| Compound | Symmetry | System | Functional | Volume that one added Ca atom takes up [Å³] | Change of the cell's net moment with one Ca atom added [μB] |
|---|---|---|---|---|---|
| hafnium zirconium nitride HfZr₂N₄ | Cmcm, #63 | Caᵢ | r2SCAN | 23.3 | 0.00 |